Substitutional Fe on the Mg site ($\mathrm{Fe_{Mg}}$) in MgO (charge +1, spin 5/2, about Oh symmetry, nucleus: Fe with 6 O at 2.05 Å, part of the defect and with the most spin) was studied in DD-PBE0 on HSE06 geometries, where its ∫(ρ↑ − ρ↓) dV over the atom's Voronoi cell equals 4.332 electrons.

An ordered monolayer of the alcohol C18H38O (R-OH → RO* + H*, R = octadecyl, H* on a surface anion) on bare GaN(10-10) (3.04 molecules per nm², 1 per cell) was studied in optB88-vdW on rev-vdW-DF2 geometries (remark: not checked against measurements), where its grafting energy per molecule from the vapour onto the ungrafted surface (favourable when negative) equals -4.53 eV.

Within HSE06, Bi on B's site in cubic BAs (F-43m) is found to have a ZPL energy for hole capture by the 0 charge state of 1.13 eV.

Within a mean-field microkinetic model on rev-vdW-DF2 (worse than guessing on published processes), thermal ALD of Al3Ti on Al-terminated Al3Ti(110) from Ti(CH3CH(CH3)O)4, then AlH3(N(CH3)3) (doses: 10 Pa for 2 s then 100 Pa for 10 s, with 5 s purges) (remark: this model missed its lab check; the model has no sink for the precursor's carbon, so any that stays limits growth; saturation is unsure, as dense layers rebuild the surface; the cycles deposit an excess of the co-reactant's metal, with solid Al2O3 favoured; the co-reactant alone keeps depositing its own metal) is found to have a net Ti GPC at 100 °C of 0.0082 atoms/nm².

Within PW6B95-D3(BJ)//ωB97X-D3(BJ), the gas-phase ligand-exchange reaction SiH$_{2}$Br$_{2}$ + BH$_{3}$ → SiH$_{3}$Br + BH$_{2}$Br (remark: not checked against measurements) is found to have a singlet TS enthalpy relative to isolated reactants (T = 298 K) of 24.4 kJ mol⁻¹.

Within HSE06, Pd on Zr's site in monoclinic ZrO2 (P21/c) (charge +1, spin 1/2, about C1 symmetry, nucleus: Zr with 7 O at 2.04 to 2.30 Å, 4.78 Å from the atom with the most spin) (remark: hardly checked against measurements for such a metal; a lower, rearranged state exists; the isotropic part is numerically unsure by about 3 MHz; the isotropic part lacks core polarization) is found to have a smallest-magnitude principal value of the ⁹¹Zr hyperfine tensor of 0.02 MHz, a zirconium-91 principal hyperfine coupling (intermediate in magnitude) of -0.03 MHz and a largest-magnitude principal value of the ⁹¹Zr hyperfine tensor of -1.66 MHz.

Within rev-vdW-DF2, Zr substituting for one Mo atom at a depth of 2.4 Å in Si-terminated hexagonal MoSi$_{2}$(10$\bar{1}$1) (remark: this method missed its lab check on pure metals) is found to have a substitutional energy of Zr at the Mo site (μ_Zr and μ_Mo from the pure solids) of 0.25 eV and a seg. energy (ref. like site at depth 4.6 Å, negative favors this site) of 0.15 eV.

Within r2SCAN, an In atom (neighbours O at 2.02, 2.05, 2.09 and 2.18 Å; nearest metal Ga at 3.10 Å; 2.2 Å from the defect) at an O vacancy with one H 3.1 Å away (charge 0; as H on metal; the missing O was bonded to 1 In and 2 Ga; the metals nearest to the vacant site are Ga at 1.9 Å, Ga at 2.2 Å, In at 2.2 Å, Ga at 2.6 Å and Ga at 3.5 Å) in amorphous In-Ga oxide (In:Ga = 1:1) (remark: not checked against measurements; a learned potential made the glass; it may ionize in a larger cell; this method's Ga and In couplings were 30 to 70% too small in two measured radicals; the isotropic part lacks core polarization; this form is never the stable one in HSE06) is found to have an a$_{iso}$(¹¹⁵In) of 532 MHz, a smallest-magnitude eigenvalue of the In-115 hyperfine matrix of 511 MHz, a middle eigenvalue of the In-115 hyperfine matrix (ordered by magnitude) of 513 MHz and a ¹¹⁵In hyperfine coupling tensor principal component (largest in magnitude) of 572 MHz.